Simulation summary

HSE06 (relaxed in HSE06) predicts that interstitial Cl in amorphous InGaZnO4 (cooled at 270 K/ps) (at a site where it rests at charge -1 as a chloride ion, with Cl bonded to Zn at 2.27 Å, Zn at 2.31 Å, Zn at 2.80 Å, Fermi level at the conduction band minimum, against ½Cl2) (remark: a learned potential made the glass; not checked against measurements; one site in one model) has a defect formation energy, q = -1 of -0.95 eV.

r²SCAN+rVV10//rev-vdW-DF2 predicts that Ir(cod) adsorbed on Ir(211) (cod: 1,5-cyclooctadiene) (remark: the same calculation in rev-vdW-DF2 missed its lab check) has a reaction energy of formation from solid iridium, gaseous CH4 and gaseous H2 of 5.85 eV.